According to PET-OMAD-S+D3(BJ) (machine-learned potential), InAl2AsSb2 (#119) has an elastic stiffness coefficient c44 of 30.50 GPa, a ν_VRH of 0.321, a hardness (Vickers, empirical estimate) of 3.501 GPa, a longitudinal sound velocity vl (polycrystalline) of 4.241 km s⁻¹, a vt (polycrystal) of 2.179 km s⁻¹ and a ΘD (elastic) of 240.4 K.

According to GGA-PBEsol, Al2SbP (#156) has an enthalpy of formation of -0.25 eV per atom.

According to GGA-PBEsol, titanium mononitride (ε_[111] = -1%, uniaxial) has a basal-plane ρλ of 5.934 10⁻¹⁶ Ω m², a c-axis resistivity–mean free path product of 5.819 10⁻¹⁶ Ω m², an energy difference ΔE with respect to the unstrained lattice of 1.233 meV per atom and a uniaxial stress (tension positive) of -4.361 GPa.

According to GGA-PBEsol, K4BrF3 (#221) (remark: doubtful: the cell and its end members may not have kept one structure) has a mixing enthalpy with respect to Fm-3m KF and Fm-3m KBr of 162.9 meV per atom.

According to PBEsol on HSE06 bands + SOC, cubic boron monoarsenide (#216) (+0.8% biaxial strain parallel to (111)) has an electron mobility averaged over all directions at 300 K of 1319 cm²/Vs, an average electron mobility μe parallel to the strain plane at 300 K of 1354 cm²/Vs, a 300 K electron mobility, perpendicular to the plane of strain of 1248 cm²/Vs, a μp at 300 K (isotropic average) of 3183 cm²/Vs, a μh (strain-plane average, 300 K) of 1789 cm²/Vs and a hole drift mobility perpendicular to the plane of strain (T = 300 K) of 5971 cm²/Vs.

According to GGA-PBEsol, L12 LaPd3 (Pm-3m) (-3.6% biaxial strain in the (001) plane) has a basal-plane ρλ of 18.07 10⁻¹⁶ Ω m², a c-axis resistivity–mean free path product of 17.32 10⁻¹⁶ Ω m², an energy difference ΔE with respect to the unstrained lattice of 28.54 meV per atom and an average of the two in-plane principal stresses (tension taken as positive) of -8.069 GPa.

According to PBEsol on HSE06 bands + SOC, zinc-blende cadmium(II) sulfide (#216) has an electron mobility averaged over all directions at 300 K of 386.6 cm²/Vs and a μp at 300 K (isotropic average) of 29.88 cm²/Vs. In experiments on CdS (F-43m), the electron mobility is 20 cm²/(V s) (sphalerite). In experiments on CdS (wurtzite, P63mc), the hole mobility is 50 cm²/(V s) (300 K).

According to SevenNet-l3i5 (machine-learned potential), PbAl2C2 (#164) has a lowest zone-center optical phonon frequency (negative if imaginary) of -205.1 cm^-1.